formula; space group; theory; remark; enthalpy of mixing ΔH_mix from the Cmcm end members Rb2CdSn and Rb2CaSn [meV atom⁻¹]
Rb4CaCdSn2; C2/m; WC; doubtful: it includes the strain energy of another functional's geometry; -24.31